Simulation summary

slab model of the orthorhombic Pca21 HfO₂ (100) surface (free-standing, 6 cation layers), polarization along c, 1×2 supercell of 51 Å², unpassivated, 2 Nd on Hf sites plus 1 V_O, dopants in the central layers; LDA on r²SCAN+rVV10 geometries (remark: not checked against measurements; the doped film is only metastable; includes a rearrangement of a face); solution energy (taking up hexagonal Nd2O3 and giving off monoclinic HfO2): 0.822 eV per Nd; magnitude of the change on doping in the vacuum-level step: 0.70 eV
α-aluminum oxide (R3̄c, No. 167), complex of a La atom occupying an Al lattice site and a vacant O site (La_{Al}–Va_{O}), energetically preferred configuration in each charge state; DFT-HSE06 (remark: not checked against measurements); transition level above valence band (+1/0): 4.69 eV; pressure coefficient of the transition level's height above the valence band (+1/0): 2 meV/GPa; pressure coefficient of the transition level's depth below the conduction band (+1/0): 49 meV/GPa
amorphous HfO₂ on single-layer WSe₂, Se atom (bonded to 1 O at 1.72 Å and 3 W at 2.49 to 2.54 Å; 1.7 Å from the defect's centre; 1.4 Å into the monolayer WSe2 from the interface) at an O dangling bond (backed by one Hf) (charge +1; 0.3 Å into the amorphous HfO2 from the interface) in a stack; PBEsol ΔSCF on HSE06+D3(BJ) geometries (remark: atoms' shifts narrowly missed their lab check; one small model of the interface; includes a wider rearrangement of the stack; atoms move off their sites); core-level Se 3d binding-energy shift (relative to the mean line inside the monolayer WSe2 without the defect): 1.83 eV; initial-state part of the Se 3d shift (relative to the mean line inside the monolayer WSe2 without the defect): 1.95 eV; final-state (screening) part of the Se 3d shift (relative to the mean line inside the monolayer WSe2 without the defect): -0.12 eV
O-deficient t-Hf₀.₅Zr₀.₅O₂ (P42/nmc) with 3.12% of O sites vacant and uncompensated, coherent with the (111) plane of the polar phase at 0% biaxial strain, in its own most stable orientation, one SQS supercell (Hf₁₆Zr₁₆O₆₂); HSE06 on r²SCAN+rVV10 geometries (remark: not checked against measurements); theoretical band gap (counting any defect levels): 1.93 eV
gas-phase dissociative electron attachment e⁻ + Hf(OMe)3(OSiMe3) → Hf(OMe)3⁻ + OSiMe3; ωB97M-V//ωB97X-D3(BJ) (remark: not checked against measurements); thermochemical threshold energy at 0 K: 5.66 eV
silicon (Si), complex of substitutional Ga and a Mn interstitial (Ga_{Si}–Mnᵢ), charge +1, spin 5/2, about C3v symmetry, nucleus: Si with 4 Si at 2.35 to 2.36 Å, 4.62 Å from the atom with the most spin, mean of 3 alike; PBEsol on HSE06 geometries (remark: the isotropic part lacks core polarization); isotropic ²⁹Si hyperfine coupling a: -2.20 MHz; axial ²⁹Si hyperfine coupling b (A∥ = a + 2b): -0.29 MHz
hydroxylated monoclinic HfO2(001), with 7.6 bridging OH per nm², band of the O-H stretch of weakly hydrogen-bonded OH bonded to two Hf (one mode per cell) at the reacting site after the step O-H* + MoO2Cl2 → O-MoO2Cl* + HCl, 1.1 nm² cell; r²SCAN+rVV10 (remark: the product may have lower forms); mean length of the stretching bonds: 0.965 Å; Cartesian force constant between the bond's two atoms (along the bond): 47.5 eV/Å²; hydrogen-bond length from H to Cl: 2.48 Å
(101)-oriented α-cristobalite SiO₂ with a single-silanol surface concentration of 4.9 × 10¹⁴ cm⁻², Hf atom (in a molecule with no bond to the surface; bonded to 2 Cl and 10 C) of intact adsorbed HfCp2Cl2, at a coverage of 0.61/nm²; HSE06 ΔSCF on r²SCAN+rVV10 geometries (remark: not checked against measurements; less sure for a transition metal in a compound); core-level Hf 4f7/2 binding-energy shift (relative to Hf bonded to 2 Cl and 10 C in gaseous HfCp2Cl2): 0.07 eV
Hf(NH₃)Cl₃(a) → Hf(NH₂)Cl₃(a) + H(a) on HfN(100)-Hf/N; RPBE//rev-vdW-DF2 (remark: the barrier may be too low, as DFT didn't follow the whole path); activation barrier from the adsorbed reactant: 0.29 eV
B at an W site in a-W₅₀Si₂₀N₃₀, site-averaged; RPBE on r²SCAN geometries (remark: not checked against measurements; a learned potential made the glass; some hops don't start from their lowest state; some hops differ from the host atom's; only 2 sites gave a value; sites were chosen for an easy hop of the host's atom); binding energy to a neighbouring W vacancy (positive if they attract): -0.10 eV; activation energy of the vacancy hop relative to W's own (barrier difference less binding): 0.26 eV
amorphous InGaZnO_x (In/Ga/Zn molar ratio 1/2/1), Ga atom (bonded to 4 O; 3.40 Å from the defect) (the higher in coupling of 2 such) at an O vacancy (charge +2; the missing O was bonded to 1 In, 1 Ga and 1 Zn; nearest metals Ga at 1.9 Å, Zn at 2.1 Å, In at 3.0 Å, In at 3.1 Å and In at 3.4 Å); DFT-r2SCAN (remark: such values missed their lab check; a learned potential made the glass; the structure isn't a minimum in HSE06; includes a lasting rearrangement of the glass); quadrupole coupling C_Q of ⁷¹Ga: 20.4 MHz; field-gradient asymmetry η: 0.88
gallium(III) arsenide (GaAs), complex of a Mg atom occupying a Ga lattice site and a S atom occupying an As lattice site (Mg_{Ga}–S_{As}), charge 0, atom: As with 3 Ga at 2.42 to 2.43 Å and 1 Mg at 2.55 Å, 2.5 Å from the defect; DFT-r2SCAN; Bader charge of As (ground state): -0.93 e; change in the Bader charge of As (from the perfect crystal): -0.26 e